DFT results

a (010)-oriented NbW2 surface (Fmmm, No. 69) (11.4 Å slab) was studied in PET-OMat-S (machine-learned potential), where its γ_surf equals 2.88 J/m². Within PBE, a (100) film of GaAl3 (about 13 Å thick ({211} on the underlying cubic axes), with In for the outermost Ga) is found to have an average nearest-neighbour interatomic distance of 2.838 Å, a geometric thickness (center to center of the outermost atoms) of 13.10 Å and a substituent–host nearest-neighbor distance in the film of 3.040 Å. NaNbSeS (P-6m2, No. 187) was studied in PBE, where its CBM effective mass equals 0.51 m₀. ordered CdS0.6Se0.4 (Cm, No. 8) was studied in HSE06@PBE, where its calculated widest band gap in the vicinity of the Fermi level equals 1.436 eV and its calculated occupied-unoccupied gap equals 1.436 eV.